orthorhombic Mg3TiO5 (Cmcm) by r²SCAN => magnetization M 0.0 μB per atom